DFT results

Q: What does r2SCAN on r2SCAN+rVV10 geometries give for a Si atom (in C6H18ClInSbSi2; bonded to 3 C and Sb; one of 2 alike) of the adsorbed product of the step O-InCl2* + Sb(SiMe3)3 → O-InCl(Sb(SiMe3)2)* + SiMe3Cl (earlier: InCl3 monomer binds at O-H and loses Cl as HCl) on (101) face of alpha-cristobalite SiO2 carrying 4.9 hydroxyls per square nanometre as single silanols (θ = 0.61 nm⁻²) (remark: the product may have lower forms)?
A: The Bader charge of Si (ground state) is 2.29 e.

Q: What does r2SCAN on r2SCAN+rVV10 geometries give for a Si atom (in ClH2Si; bonded to 2 H and Cl, and to C of the surface) of reacted SiH2Cl2 (split into ClH2Si (on C and Si) and Cl (on Si)) on bare 4H-SiC(11-20) (coverage 0.93 per nm²) (remark: other products may be lower)?
A: The Bader charge of Si (ground state) is 2.67 e, the Bader charge of Si (with the core hole, counting its charge) is 1.68 e and the adsorbate's gain of Bader electrons with the core hole (which overstates the charge transfer) is 0.83.